## N vacancy near the interface of pseudomorphic Al0.5Ga0.5N on GaN(0001), 6.2 Å into the GaN from interface 2, the N face, (000-1), of GaN against Al0.5Ga0.5N, at a site bonded to 4 Ga
HSE06 results
remark: one site in one model
net spin moment, q = +2: 1 Bohr magnetons
shortest Ga···Ga separation across the vacancy, charge state +2: 3.51 Å
highest Hirshfeld atomic spin density, on Ga, q = +2: 0.15 Bohr magnetons

## amorphous Al2O3 surface bearing 7.2 OH groups per nm², reaction O-[C6H15Si]* + MoCl5 → O-MoCl4* + [C6H15Si]Cl at a full inhibitor layer of butyl(dimethylamino)dimethylsilane (bound by SiMe2(nBu)(NMe2) + H* → SiC6H15* + C2H7N; 2.7 per nm²), less one molecule per cell,, 1.11 nm² cell
optB88-vdW//r2SCAN+rVV10 results
remark: not checked against measurements; from a constrained structure, not a true saddle; one patch of a glass that a learned potential made; the reference layer relaxed to a lower form; the slab has a lower form; the true top may be higher
transition-state level, with the zero of energy at the separated reactants: 0.72 eV
ETS − EIS, with the adsorbed state as initial state (IS): 2.00 eV

## CHCHC* decomposition to CHC* + CH* on an Si-terminated IrSi(011) slab with axes labelled so that b < a < c
RPBE//rev-vdW-DF2 results
remark: not checked against measurements
reaction energy with each species adsorbed separately: 1.42 eV

## zinc-blende ZnS(110), with one H2S for each top Zn, a third of them split into SH and H, etch step *Zn + *SH + HBr(g) → *Zn-Br + H2S(g) (HBr turning SH into H2S), 1.22 nm² cell
ωB97M-V//r2SCAN+rVV10 results
remark: not checked against measurements; a barrierless path may exist; the product is barely a minimum; the reference surface relaxed to a lower form; the saddle covers only part of the step
Ea,rev (from the adsorbed products): 0.03 eV

## wurtzite GaN with 12.5% Be on the cation sublattice compensated by V_N on 4.17% of N sites, stress-free, one quasi-random Ga42Be6N46 cell
r²SCAN results
remark: not checked against measurements
unit-cell parameter a: 3.159 Å
c lattice parameter: 5.139 Å

## amorphous In-Ga-Zn oxide (In:Ga:Zn = 1:3:2), Zn atom (bonded to 4 O; 3.60 Å from the defect) (the higher in shift of 2 such) at an O vacancy (charge +2; the missing O was bonded to 2 In and 1 Zn; nearest metals In at 2.2 Å, In at 2.5 Å, Zn at 2.7 Å, Ga at 3.4 Å and Ga at 3.5 Å)
r²SCAN results
remark: not checked against measurements; a learned potential made the glass; includes a lasting rearrangement of the glass; without the cell's charged background, about 0.2 eV higher per unit of positive charge; with the core hole its sign may differ
initial-state Zn 1s core-level binding energy shift relative to the Zn average in the defect-free film: -0.06 eV
ΔEB(Zn 1s, initial state) with respect to the same site in the defect-free cell: 0.22 eV

## titanium silicate model compound Si(OH)3-OTi(OH)3 undergoing H3PO4-facilitated Si–O hydrolysis in water, 3 further explicit waters, etchant at 1 mol/L, associative path
PBE0-D3(BJ)/SMD//B3LYP-D4 results
remark: this method missed its lab check; the change with temperature is unreliable; the metal has fewer neighbors than in many solids, so may react far more easily than its film; the metal may hold too few waters; forms with a further bridge, which can be much lower, were left out
common logarithm of the transition-state theory (TST) rate per bond per second in 1 molar etchant at 80 °C: -0.8
common logarithm of the transition-state theory (TST) rate per bond per second in 1 molar etchant at 160 °C: -0.7

## HfCl4 adsorbate on NH2-modified α-cristobalite SiO2(101) (NH2: 4.9 nm⁻²), coverage 0.61 per nm², intact
ωB97M-V//r2SCAN+rVV10 results
remark: not checked against measurements; the surface is metastable, as it has a lower form
adsorption energy, negative when adsorption is favourable: -1.85 eV

## the gas-phase abstraction Ir(MeCp)(chd) + H → Ir(cyclo[C(CH2)CHCHCHCH])(chd) + H2, chd: 1,3-cyclohexadiene
ωB97X-D3(BJ) results
ΔrS(298 K, 1 bar): 17.3 J/(mol K)
vibrational zero-point term in ΔrH: -9.8 kJ/mol

## substitutionally doped 2H-WS2 (P63/mmc, As on S, site fraction 6.25%, N_As = 2.3×10²¹ cm⁻³), bulk layered crystal, periodic array of neutral dopants, at the undoped r2SCAN+rVV10 lattice, no spin-orbit coupling
r2SCAN on r2SCAN+rVV10 geometries results
remark: the same calculation in HSE06 missed its lab check
calculated ΔEg on doping (host-like band edges): -0.151 eV

## reaction Ru(dmbd)* + O* → Ru(CH3C(CH)C(CH2)CH3)* + OH* on Ru(10-11), dmbd: 2,3-dimethylbutadiene
RPBE//rev-vdW-DF2 results
remark: this method puts whole depositions too far uphill
reaction energy with each species adsorbed separately: 0.32 eV

## the Au adatom on Al/Au-terminated fluorite AuAl2(110), ideal cut
r2SCAN + transition-state theory with r2SCAN vibrations results
remark: this method missed its lab check on pure metals' adatoms; may depend on the cell's size; this ideal face wouldn't be stable in equilibrium
log₁₀(D⊥ / cm² s⁻¹) of the defect at 300 °C, perpendicular to [-110]: -12.9